Computed values

HSE06-D3(BJ)//r2SCAN+rVV10 with a ωB97M-V cluster correction run on SiO₂(101) (α-cristobalite, 4.9 single silanols/nm²), reaction O-WF4(OH)* + H2O → O-WF3(OH)2* + HF (co-reactant's ligand exchange; following O-H* + WF6 → O-WF5* + HF and then O-WF5* + H2O → O-WF4(OH)* + HF; the grafted W is bonded to one O of the surface), simulation box cross-sectional area: 1.63 nm2 (remark: not checked against measurements) finished: adsorption energy E_ads of the reactant (negative = exothermic) = -0.82 eV, energy of the separated products relative to the separated reactants = 0.29 eV, energy change on going from infinitely separated reactants to surface-bound products, before any desorb = -0.16 eV, desorption energy E_des of the gaseous product = 0.45 eV
ωB97M-V//r2SCAN+rVV10 with a CCSD(T) cluster correction run on H/Si(001)-(2×1), reaction SiCl4(g) + H* → SiCl3* + HCl(g) (exchange with a surface group; the two bonds swap partners) at a surface Si atom, slab model with a 2.36 nm² lateral cell (remark: not checked against measurements) finished: E_ads before reaction (negative = bound) = -0.37 eV, overall reaction energy, from separated reactants to separated products = 0.37 eV, reaction energy excluding product desorption (separated reactants to adsorbed products) = 0.21 eV, E_des of the gaseous product = 0.16 eV